DFT results

We ran DFT-r2SCAN on amorphous Si58Al28Y14 oxynitride with 36% N (remark: a learned potential made the glass) and found that its calculated energy gap including band tails is 3.75 eV.
When amorphous aluminum silicon strontium oxynitride (Al₀.₅₂Si₀.₄Sr₀.₀₈O₁.₄N₀.₁₇₃) is calculated with DFT-HSE06 (remark: a learned potential made the glass), the calculated energy gap including band tails is 4.69 eV.